First-principles data

1. RuSi [Pm-3m], dissolved Ni, rich limits set by the pure elements or spontaneous vacancies, ignoring other compounds: optB86b-vdW on r2SCAN geometries (remark: the same calculation in r2SCAN missed its lab check; this route is in doubt) Ru-rich equilibrium activation enthalpy of diffusion via V_Ru, with its most stable site as the zero of energy 5.02 eV, equilibrium activation energy Q for diffusion via Ru vacancies in the Si-rich limit, measured from its lowest-energy site 3.89 eV